splitting of Ir(CH2CHCH2)(CO)3* into Ir(CO)3* and CH2CHCH2* on the (111) face of iridium with preadsorbed oxygen at 7.4 × 10¹⁴ cm⁻², 1.61 nm² surface supercell by r2SCAN+rVV10//rev-vdW-DF2 (remark: the same calculation in rev-vdW-DF2 missed its lab check on clean surfaces' barriers; the barrier may be far too high, as the path may not begin at the reactant's lowest pose; a lower path, on which other bonds change too, may exist) => Ea,app (from the gas-phase reactant) -1.73 eV, transition-state energy relative to that on the clean surface, both referenced to the gas phase 2.29 eV
elementary step HCOOH* → HCOO* + H* on O-covered Ru(0001) with 9.8 preadsorbed O atoms per nm², 1.02 nm² surface supercell by optB88-vdW//rev-vdW-DF2 (remark: the same calculation in rev-vdW-DF2 missed its lab check on clean surfaces' barriers; any barrier to entering the layer is left out) => Ea,app (from the gas-phase reactant) -0.22 eV
the reaction CH3CH2I* → CH3CHI* + H* on Mo(110) precovered with 1.7 C6H6 per nm², 1.75 nm² cell by rev-vdW-DF2 (remark: this method missed its lab check on clean surfaces' barriers; any barrier to entering the layer is left out; only an estimate, as no saddle converged; a reactant or product has no intact minimum; further bonds break past the saddle) => Ea,app (from the gas-phase reactant) -1.10 eV
surface reaction Al(CH3)3* → Al(CH3)2* + CH3* on the (111) facet of Rh precovered with 1.9 acac nm⁻², 1.57 nm² cell, acac: acetylacetonate by optB88-vdW//rev-vdW-DF2 (remark: the same calculation in rev-vdW-DF2 missed its lab check on clean surfaces' barriers) => Ea,app (from the gas-phase reactant) -1.84 eV